| Crystal | Space group | System | Theory | Remark | Result |
|---|---|---|---|---|---|
| AuFeSr2O6 | R-3 | (11-20) facet, 11.2 Å film | GGA-PBEsol | not the ground state | electron work function 5.73 eV |
| TlMoOI4 | C2 | - | r2SCAN+rVV10 | not the ground state | harmonic mean of the directional hole effective masses 0.664 m_e; maximum site-projected spin moment 0.472 Bohr magnetons |
| Ga3PAs2 | C222 | Sn_Ga defect (next to 2 As and 2 P), 8.33% Sn | GGA-PBEsol | - | theoretical largest spacing between adjacent energy levels near the Fermi level 0.522 eV; theoretical energy gap between occupied and unoccupied states 0.000 eV |
| Ni12Mn3Ta | P4/mmm | - | AM05 | - | density of states within about 0.4 eV of the Fermi energy 0.950 states/eV per atom; spin polarization P close to the Fermi level 22.59 %; maximum site-projected spin moment 3.245 Bohr magnetons |
| AsP5 | - | neutral Vac_P defect (site 4 of 5) in a sheet, 30-atom cell | sX-LDA | doubtful | valence band maximum below the vacuum level 5.58 eV |
| Ni3IrGe2 | Pmc2_1 | neutral Vac_Ni defect (4-fold site), 24-atom cell | HLE17 | - | density of states within about 0.4 eV of the Fermi energy 0.391 states/eV per atom |
| PtCo3Pd4Fe | Cm | - | r²SCAN | - | density of states within about 0.4 eV of the Fermi energy 0.696 states/eV per atom; spin polarization P close to the Fermi level -65.98 %; maximum site-projected spin moment 3.319 Bohr magnetons |
| AlInCu2Te4 | I-42m | - | PET-OMAD-S (machine-learned potential) | - | c44 28.29 GPa; Hill-averaged Poisson ratio 0.325; longitudinal wave speed c_L in a polycrystal 3.718 km s⁻¹; speed of sound (shear waves, polycrystal) 1.893 km s⁻¹; Θ_D (elastic) 207.2 K |